Computed values

compound, symmetry, system, theory, remark, result
hydroxylated (0001) surface of wurtzite ZnO with 5.6 bridging OH groups per nm², -, "surface Zn atom (bonded to 4 O, and to O of the adsorbate; 1.1 Å below the adsorbate-free surface's top heavy atom) beside reacted acetic acid (split into C2H3O2 (on Zn) and H (on O)), 0.92 nm⁻² coverage", PBEsol ΔSCF on r2SCAN+rVV10 geometries, "the slab has an unscreened polarization field; the slab's own field lowers the top's lines by roughly 0.2 eV against the substrate's; its calibration, in a metal, may not carry over; other products may be lower", "Zn 2p3/2 binding energy (referenced to the vacuum level of the adsorbate-free surface, calibrated to one measured line) 1024.26 eV"
amorphous InGaZnO4 of low density (5.53 g/cm³), -, "O atom (bonded to 1 Ga and 2 Zn; 3.27 Å from the defect) at interstitial H (charge -1; as a hydroxyl; nearest metals Zn at 2.4 Å, Ga at 2.4 Å, Ga at 2.5 Å, Ga at 2.6 Å and In at 2.7 Å)", HSE06 on r2SCAN geometries, "such values missed their lab check; a learned potential made the glass; metals trap two of the electrons, and in HSE06 such forms are almost never as stable as charge +1; includes a lasting rearrangement of the glass", ¹⁷O quadrupolar coupling constant C_Q 4.30 MHz
a free-standing (100) film of 6 cation layers cut from polar orthorhombic (Pca21) ZrO2, -, "polar axis c, with 2 HCl taken up on each face per 26 Å² cell", r2SCAN on r2SCAN+rVV10 geometries, not checked against measurements; sensitive to the arrangement of H, abs. face-to-face vacuum-level offset 0.00 eV
aluminum antimonide AlSb, F-43m, "antiphase boundary on (110), with an in-plane translation away from the ideal structure", r²SCAN, not checked against measurements, planar fault energy 444 mJ/m²
bare TiN(100), -, "reaction Ru(tmm)(CO)3 → Ru(tmm)(CO)2* + CO* (Ru(tmm)(CO)3 = tricarbonyl(trimethylenemethane)ruthenium) at a full inhibitor layer of pyrrole (bound by pyrrole → C4H4N* + ½ H2; 3.9 per nm²), 1.78 nm² cell", optB88-vdW//r2SCAN+rVV10, "not checked against measurements; from a constrained structure, not a true saddle; the inhibitors move aside, over an unknown barrier", "ΔE‡ relative to the separated reactants 0.82 eV; ETS − EIS, with the adsorbed state as initial state (IS) 1.92 eV; transition-state destabilization by the inhibitor (positive if raised), inhibited minus uninhibited surface at their respective best sites 1.39 eV"
"acidic Si–O hydrolysis (cluster: SiF3-OSiF3, model for: SiO2, etchant: aq. H3O⁺)", -, "associative attack at 1 molar etchant, with 3 more water molecules included explicitly", r2SCAN-D4/SMD//B3LYP-D4, "this method missed its lab check; probably too high, as the hydronium must stay beside the bond", "free energy of the pre-reaction complex with respect to the isolated reactants at 25 °C 34.6 kJ/mol; Gibbs free energy of the first intermediate (adduct) relative to the separated reactants at 25 °C 40.3 kJ/mol; relative free energy of the second transition structure (H transfer) at 25 °C, with the sum of the isolated reactants set to zero 46.8 kJ/mol; free energy of intermediate 2 (an adduct) with respect to the isolated reactants at 25 °C 41.8 kJ/mol; G(TS3, Si-O breaking + H transfer) − G(separated reactants) at 25 °C 58.0 kJ/mol; product-complex free energy at 25 °C, referenced to the free reactants 37.1 kJ/mol"
wurtzite GaN with 50% Y on the cation sublattice, -, "relaxed lattice parameters and positions (zero stress), one Ga24Y24N48 SQS, no configurational averaging", r²SCAN, not checked against measurements, longitudinal acoustic velocity along c (open circuit) 6.12 km/s
beta-Si3N4, -, "interstitial titanium atom (Ti_i), total magnetization (μB): 2 for q = +2, 3 for q = +1", r²SCAN, "such barriers missed their lab check, and real ones can be far lower", "hole capture barrier Eb (classical, CCD, initial charge state q = +1) 1.18 eV; Eb (Marcus), hole capture, q = +1 1.23 eV"
methylated a-SiO2 (SiOCH model) with 2.8 Si-CH3 and 1.4 OH per nm², -, "NH3 adsorbed on a full inhibitor layer of (dimethylamino)trimethylsilane (bound by SiMe3(NMe2) + H* → SiC3H9* + C2H7N; 0.7 per nm²), 1.45 nm² supercell", transition-state theory on rev-vdW-DF2//r2SCAN+rVV10, r2SCAN+rVV10 missed its lab check on layers' densities and losses; one patch of a glass that a learned potential made; the slab may have a lower form, "Ea(molecular desorption, 250 °C) in the Arrhenius rate law 0.24 eV; log10 of the rate constant for non-dissociative desorption in s⁻¹ at 150 °C 11.1; log10 of the rate constant for non-dissociative desorption in s⁻¹ at 250 °C 11.7; log10 of the rate constant for non-dissociative desorption in s⁻¹ at 350 °C 12.1; log10 of the rate constant for non-dissociative desorption in s⁻¹ at 450 °C 12.3"
gaseous TaH2, -, name: tantalum dihydride, r2SCAN-D4//ωB97X-D3(BJ), "not checked against measurements; a ground state's spin is unsure; not a one-electron transition, so may not be a spectrum's first strong band", vertical electron affinity 0.84 eV; vertical detachment energy (VDE) of the anion 0.82 eV
"InGaZnO4:Si (R3m, 11.1% substitution on the In site, [Si] = 1.4×10²¹ cm⁻³)", -, "crystalline, separate Ga and Zn layers, periodic dopants (q = 0), undoped r2SCAN cell, w/o SOC", TASK on r2SCAN geometries, not checked against measurements, "EF relative to the CB edge (undoped host, rigid bands, equal number of added electrons) 1.249 eV; N(EF) of the undoped host with rigid bands filled to the same electron concentration 2.1e+21 per eV per cm³"
"AlN(0001) with OH and H2O coadsorbed on first-layer Al at fractional coverages of 0.75 and 0.25, respectively", -, "etch step *Al + *OH + HF(g) + NH3(g) → *Al-F + H2O(g) + NH3(g) (HF turning OH into H2O, with NH3 as the proton's relay), 1.00 nm² surface cell", transition-state theory on RPBE//r2SCAN+rVV10, "not checked against measurements; a barrierless path may exist; a higher saddle may lie on the way; other bonds change too; the polar slab has an unscreened field; the products lie above the transition state; the saddle covers only a later part of the step; the surface is metastable, as it has a lower form", "log (base 10) of the forward rate constant in 1/s at 25 °C, with the barrier measured from the start of the path -2.2; log (base 10) of the forward rate constant in 1/s at 250 °C, with the barrier measured from the start of the path 4.5; log (base 10) of the forward rate constant in 1/s at 600 °C, with the barrier measured from the start of the path 8.1"
amorphous indium gallium zinc oxide with an atomic ratio of In:Ga:Zn = 1:1:4, -, "O atom (bonded to 3 In and 1 Zn; to 2 In and 1 Zn without the defect; 3.36 Å from the defect) at interstitial H (charge -1; as H on metal; nearest metals Ga at 1.5 Å, In at 2.3 Å, Zn at 2.5 Å, Zn at 2.5 Å and Zn at 3.1 Å)", r²SCAN, such values missed their lab check; a learned potential made the glass; usually not the lowest form at this charge; includes a lasting rearrangement of the glass, ¹⁷O quadrupolar coupling constant C_Q 2.19 MHz; ηQ 0.71
gas-phase reaction AlCl3(AsH3) → AlCl3 + AsH3, -, -, a collision-limit estimate on PBE0-D3(BJ), not checked against measurements, log₁₀ of the upper-bound high-pressure-limit rate coefficient in s⁻¹ at 200 °C 9.5; log₁₀ of the upper-bound high-pressure-limit rate coefficient in s⁻¹ at 300 °C 10.8; log₁₀ of the upper-bound high-pressure-limit rate coefficient in s⁻¹ at 400 °C 11.8
Te substituting for Se in free-standing monolayer 1T-ZrSe2, -, -, rev-vdW-DF2, "a lower bound, as the guest's own compounds aren't counted; not checked against measurements", "ΔHf(q = 0), Zr-rich, Te referenced to its elemental solid -1.17 eV; ΔHf(q = 0), Se-rich, Te referenced to its elemental solid 0.77 eV"
amorphous HfO2 with 6.7 OH per nm², -, "reaction O-H* + SiH3Me → O-SiH2Me* + H2 (SiH3Me = methylsilane), 1.19 nm² cell, gas at 10 Pa", transition-state theory on ωB97M-V//r2SCAN+rVV10, r2SCAN+rVV10 missed its lab check on sticking probabilities; one patch of a glass that a learned potential made; other bonds change too, Arrhenius Ea of the reaction from the adsorbed state at 250 °C 0.84 eV; base-10 logarithm of the unimolecular rate constant from the adsorbed state in s⁻¹ at 250 °C 3.0; log10 of the backward rate constant (s⁻¹) at 250 °C 1.0; log10 of the reaction probability at 250 °C -7.3